Cs₂AgGeBr₂Cl₄ (I4/mmm, No. 139) was studied in r2SCAN+rVV10, where its atomic volume equals 28.5 Å3/atom.
CuAuI₂ (C2/m, No. 12) was studied in r2SCAN+rVV10, where its maximum eigenvalue of the hole effective-mass tensor equals 1.05 mₑ, its energy separation to the next band at the valence band maximum equals 0.49 eV, its smallest splitting between the lowest and next conduction bands near the conduction band minimum equals 0.48 eV, its smallest energy separation to the next band among states near the valence band maximum equals 0.43 eV, its m*_max (electrons and holes, all directions) equals 1.54 mₑ and its heavier of the conduction- and valence-band DOS masses equals 1.23 mₑ.
Within r²SCAN, Cs₂PbB₂O₅ (C2, No. 5) (remark: without LO-TO splitting) is found to have a highest-frequency Γ mode without LO–TO splitting of 1333 cm^-1.
Within HSE06, YGeSbO₆ (Cm, No. 8) is found to have a calculated E_gap of 4.71 eV.
Within r²SCAN, SbTe2 (P-3m1) is found to have an electron-phonon resistivity at room temperature along the direction of highest conductivity of 54.61 micro-ohm cm.
KInBr4 (Ama2) was studied in r2SCAN+rVV10, where its ρ equals 3.61 g/cm3, its energy relative to competing phases equals 16 meV/atom and its cohesive energy per atom equals 2.91 eV per atom.
Bi₄HgSe₇ (C2/m, No. 12) was studied in r2SCAN+rVV10, where its ΔEf equals -0.39 eV per atom.
Within r²SCAN, YGaS₂ (R3m, No. 160) is found to have a net magnetic moment μ of 0.00 μB/atom.